1. Cs2CoS3 (C2/m), element: Cs: the filling of voids (the only filling that fitted) inserted Cs per f.u. 0.5